ordered Mg0.5Hg0.5SiAs2 in #82, point defect Ga(Si) (site 2 of 2), 1 in 16 / r2SCAN meta-GGA / ΔE_sub: 0.27 eV
Hf6CuZn5 in Immm, (001) surface, 20.7 Å film / HSE03 / WF: 4.38 eV
MgZr2Sn in I4/mmm, (100) surface, 8.6 Å film / r²SCAN+D3(BJ)-ATM+SOC / surface energy γ: 1.54 J/m2
CaIrInGa2Al in Pmma, Sr substituting for Ca, 1 in 4 / HSE06 hybrid DFT / DOS within ~0.4 eV of EF: 0.227 states/eV per atom
CeTeCl in #129, (100) surface plane, 4.4 Å film / r2SCAN meta-GGA / maximum site-projected spin moment: 0.960 μ_B
Au7Ag6 in #166, (10-11) surface plane, 13.9 Å film / HSE06 hybrid DFT / WF: 4.51 eV
BiInO3 in #62 / LAK / calculated band gap: 3.30 eV
Ir2Co5Ni3 in #8 / r2SCAN meta-GGA / cell length a: 15.43 Å / length of lattice vector b: 2.584 Å / unit-cell parameter c: 5.985 Å
Zr5Ga3 in #193, point defect Ti(Zr) (8-fold site), 1 in 20 / r2SCAN meta-GGA / ΔE_sub: 0.07 eV
SrCuPtGe2 in I-4m2, (100) surface, 8.6 Å film / r²SCAN+SOC / DOS within ~0.2 eV of EF: 0.412 states/eV per atom
CaY2O4 in #63 / r2SCAN meta-GGA / formation enthalpy: -3.67 eV/atom
WMo2S6 in #8 / rVV10 (remark: doubtful) / conduction-band effective mass: 0.65 m0
Ca2Mn3ReO16 in #8 / r²SCAN+rVV10 / conduction-band effective mass: 2.28 m0
HfCrP in #189, (10-10) surface plane, 17.0 Å film / GGA-PBEsol / magnetization M: 0.17 μB/atom
LiScTl2F6 in #225, point defect Tl(i)⁰, 40-atom cell, from the pure elements / HSE06 hybrid DFT (remark: doubtful: it includes the strain energy of another functional's geometry) / formation energy: 5.32 eV
Y3ScO6 in #148, point defect Hf(Y), 1 in 12 / HSE06 hybrid DFT / calculated maximum bandgap in the neighbourhood of the Fermi energy: 4.555 eV / calculated HOMO-LUMO energy gap ΔEHL: 1.194 eV / total spin magnetic moment of the cell: 1 μ_B / maximum site-projected spin moment: 0.143 μ_B
MgBrAt in C2/m, sheet, 2 layers / r²SCAN+D3(BJ) / calculated band gap: 3.53 eV
Sc5Co4Pd in #123, (110) surface plane, 8.7 Å film / PET-OMat-S (machine-learned potential) / surface energy γ: 1.43 J/m2
Mn2FeNiGe2 in #38 / HSE06 hybrid DFT / magnetization M: 1.59 μB/atom
Ir2In5 in #15, (001) surface plane, 7.6 Å film / BEEF-vdW / calculated band gap: 0.00 eV
CsYIn2Br6 in #146 / r2SCAN meta-GGA / calculated maximum bandgap in the neighbourhood of the Fermi energy: 3.369 eV / calculated HOMO-LUMO energy gap ΔEHL: 3.369 eV
ordered ScSe0.8S0.2 in #71, (010) surface plane, 8.0 Å film / HSE12s (remark: doubtful: it includes the strain energy of another functional's geometry) / surface energy γ: 0.42 J/m2
Hf2RhAu3 in P4mm, Zr substituting for Hf (next to 6 Au and 4 Rh), 1 in 8 / DFT-LDA / DOS within ~0.4 eV of EF: 0.464 states/eV per atom
LaPt4Zn in F-43m, Ag substituting for Pt, 1 in 16 / r2SCAN meta-GGA / cell length a: 7.632 Å / mean distance between the dopant and its 6 nearest neighbours: 2.731 Å / relative change in volume per atom: 0.683 %
Ta10Ge7 in #162, point defect Zn(Ge) (6-fold site), 1 in 14 / r2SCAN meta-GGA / cell length a: 7.738 Å / unit-cell parameter c: 5.392 Å / mean distance between the dopant and its 6 nearest neighbours: 2.527 Å / relative change in volume per atom: -0.284 %
RhPt2Zn in I4/mmm / HSE06 hybrid DFT / DOS within ~0.2 eV of EF: 0.375 states/eV per atom / spin polarization near EF: 31.69 % / maximum site-projected spin moment: 1.032 μ_B
Mg4FeRh5 in #123, (101) surface plane, 12.0 Å film / GGA-PBEsol / WF: 3.83 eV
n = 2 Ruddlesden–Popper Sr3Ti2O7, point defect W(Sr) (12-fold site), 1 in 12 / HSE06 hybrid DFT (remark: doubtful: it includes the strain energy of another functional's geometry) / ΔE_sub: 8.81 eV
Sr2ZnNSb in P21/m, neutral Sb-on-Zn antisite, 30-atom cell / r2SCAN meta-GGA / total spin magnetic moment of the cell: 1 μ_B / maximum site-projected spin moment: 0.181 μ_B
ScPt2Ag in #139, point defect Cu(Ag), 1 in 8 / r2SCAN meta-GGA / DOS within ~0.4 eV of EF: 0.331 states/eV per atom
SrYCuSe3 in #11 / r2SCAN meta-GGA / formation enthalpy: -1.80 eV/atom
BaSrIrBiO6 in P1 / HSE06 hybrid DFT (remark: doubtful) / calculated band gap: 1.00 eV